Formula; Case; Method; Remark; Computed in-gap impurity band centroid above the valence band edge [eV]; Computed energy of the in-gap impurity band bottom with respect to the valence band edge [eV]; Computed high-energy edge of the impurity band in the forbidden gap, measured from the top of the valence band [eV]; Filling fraction of the dopant-induced band in the gap [%]; Degree of localisation on Bi of the impurity band in the gap [%]; Contribution of the atoms neighboring Bi to the in-gap impurity band [%]
β-phase Ga2O3 (C2/m) at a doping level of 3.2×10²¹ cm⁻³ (Bi substituting for 8.33% of the Ga atoms); ordered neutral dopants, site CN = 6 (O neighbors), undoped-host lattice (r2SCAN), w/o SOC; TASK on r2SCAN geometries; not checked against measurements; 1.42; 1.04; 1.56; 100; 27; 61